Simulation summary

Q: What does Boltzmann equation in PET-MAD, on a structure that the potential relaxed and DFT didn't give for Li2BeGeS4 (I-4) (temperature: 300)?
A: The fractional contribution of the wave-like channel to κph at T = 300 K from the BTE using a machine-learning potential (MLP) is 0.77 %, the τ_4ph⁻¹/τ_tot⁻¹ for heat-carrying phonons at T = 300 K (machine-learned potential, Boltzmann equation) is 9.2 %, the phonon MFP at 50% of cumulative κL at 300 K from the Boltzmann transport equation with an MLIP is 90.7 nm, the a-axis lattice thermal conductivity at 300 K (BTE, machine-learned potential) is 12.06 W/m·K, the MLIP-BTE κl ∥ b at 300 K is 12.06 W/m·K and the MLIP-based BTE lattice thermal conductivity along c at 300 K is 15.86 W/m·K.

Task: estimate the r2SCAN meta-GGA result for Li3Pd4Be16Al (R3m).
Answer: shear modulus μ 105 GPa and Young's modulus 247 GPa

Q: What does r2SCAN meta-GGA give for a (0 0 1) slab of CsGaBr4 (Pnma)?
A: The γ_surf is 0.06 J m-2.

Task: estimate the r²SCAN+U result for YTiO3 (Pnma).
Answer: shear modulus μ 54 GPa and Young's modulus 143 GPa